Crystal; Symmetry; Method; Remark; top zone-centre optical mode [cm⁻¹]
KNaAg2Te2; P-3m1; MACE-MPA-0 (machine-learned potential); without LO-TO splitting; 146
Ge5Si2C; P3m1; DFT-LDA; without LO-TO splitting; 758